Computed values

crystal, case, functional, remark, "Ge 3d5/2 binding energy (referenced to the vacuum level of the adsorbate-free surface, calibrated to one measured line) [eV]", germanium 3d5/2 core-electron binding energy shift (ΔCEBE) from the same level in the substrate [eV]
clean Ge(100)-p(2×2) with buckled dimers, "surface Ge atom (bonded to 3 Ge, and to O of the adsorbate; 0.7 Å below the adsorbate-free surface's top heavy atom) beside intact adsorbed EtCOOH, θ = 0.78 nm⁻²", HSE06 ΔSCF on r2SCAN+rVV10 geometries, a 3p hole stands in for the 3d one, 34.41, 0.59